Computed values

Ge, P-vacancy complex, C3v-symmetric defect of charge -3, computed at the measured unit-cell dimensions; HSE; average distance between the defect P and its 3 neighbouring Ge atoms in a supercell of 64 lattice sites sampled at a single k-point 2.384 Å